DFT results

cubic Cs3SO4H in P-43m, no. 215 by PBEsol -> elastic modulus C44 10.77 GPa, νH 0.275, polycrystalline longitudinal sound velocity 3.050 km s⁻¹, polycrystalline transverse sound velocity 1.700 km s⁻¹, elastic-constant Debye temperature TD 197.8 K
orthorhombic CuSbS2 (copper antimony disulphide) in Pnma, no. 62, at 3 GPa by GW (G0W0@PBEsol) -> strong-absorption onset (α = 10 μm⁻¹) 2.002 eV, optical reflectance for 589 nm light 43.24 %, optical constant n at 589 nm 4.728, extinction coefficient k at 589 nm 0.715, optical constant n at 193 nm 1.948, extinction coefficient k at 193 nm 2.150
trigonal NbPt2SSe5 in P3m1, no. 156 by rev-vdW-DF2 -> density ρ 7.910 g/cm3, mean nearest-neighbor separation 2.532 Å, unit-cell edge length a 3.656 Å, unit-cell edge length c 16.50 Å, mean bond length between the Nb site and its 6 nearest neighbours 2.594 Å
TaAu2 in Immm by PBEsol+SOC -> density of states within about 0.2 eV of the Fermi energy 0.458 states/eV per atom